Computed values

At the r²SCAN level, monoclinic In<sub>3</sub>AuBa<sub>2</sub> in Cm, no. 8 shows a density of states within about 0.2 eV of the Fermi energy of 0.634 states/eV per atom.